{"compound": "ordered Al0.625Ga0.375N", "space_group": "C222, #21", "system": "uniaxial [100] strain of -0.75%", "method": "DD-r²SCANH", "theoretical direct gap E_g,dir [eV]": 4.269}
{"compound": "stillwellite-type PbBPO5", "system": "+2.4% equibiaxial strain in (10-10)", "method": "B3PW91", "theoretical direct gap E_g,dir [eV]": 6.233, "median energy of optical transitions [eV]": 11.99}
{"compound": "C31H19N3", "space_group": "Cc, #9", "system": "under biaxial strain of -1.5% in the (001) plane, other dimensions fixed", "method": "optB88-vdW", "theoretical direct gap E_g,dir [eV]": 2.210}
{"compound": "C6HF5O", "space_group": "Cc, #9", "system": "uniaxial ε_[100] = -3%, ε_⊥ = 0", "method": "rVV10", "theoretical direct gap E_g,dir [eV]": 2.668}
{"compound": "Al7As4Sb3", "space_group": "R3, #146", "method": "DFT-r2SCAN", "theoretical direct gap E_g,dir [eV]": 2.096}
{"compound": "cubic Hf3N4", "space_group": "I-43d", "system": "+3% biaxial strain in the (110) plane, other dimensions held", "method": "QSGW", "theoretical direct gap E_g,dir [eV]": 2.125, "experimental value": "unstrained Hf3N4 (cubic (c-Hf3N4), I-43d): band gap 1.8 eV"}
{"compound": "ordered Cd0.5Zn0.5S", "space_group": "P3m1, #156", "system": "under biaxial strain of +2% in the (0001) plane, other dimensions fixed", "method": "PBE0@PBE", "theoretical direct gap E_g,dir [eV]": 3.083}
{"compound": "Ba5As2OSe", "space_group": "P4/mmm, #123", "method": "TPSSh", "theoretical direct gap E_g,dir [eV]": 1.161, "median energy of optical transitions [eV]": 4.297}
{"compound": "ScAl2N3", "space_group": "Amm2, #38", "method": "DFT-HSE06", "theoretical direct gap E_g,dir [eV]": 3.452}
{"compound": "ZnCdHg4Se2Te4", "space_group": "C2, #5", "method": "evGW0@r²SCAN", "theoretical direct gap E_g,dir [eV]": 2.261}
{"compound": "Mg2SnSiN4", "space_group": "I-4", "method": "HSE06@PBE", "theoretical direct gap E_g,dir [eV]": 3.685}
{"compound": "Cu2SnTe3", "space_group": "Cmc2_1, #36", "system": "+1% equibiaxial strain in (001)", "method": "DFT-HSE06", "remark": "doubtful", "theoretical direct gap E_g,dir [eV]": 0.490}
{"compound": "TaReTe4", "space_group": "Pmmn, #59", "method": "DFT-HSE06", "theoretical direct gap E_g,dir [eV]": 1.171}
{"compound": "C28H24N2O4S4", "space_group": "P-1, #2", "system": "external pressure of 2 GPa", "method": "HSE06+D3(BJ)", "theoretical direct gap E_g,dir [eV]": 1.751}
{"compound": "HfZrS4", "space_group": "P-3m1", "method": "HISS+SOC", "theoretical direct gap E_g,dir [eV]": 2.788, "m_h* (harmonic average over directions) [m0]": 0.781}
{"compound": "In4AlP4Sb", "space_group": "Imm2", "system": "at 1 GPa", "method": "HSEsol", "theoretical direct gap E_g,dir [eV]": 1.000, "median energy of optical transitions [eV]": 4.584}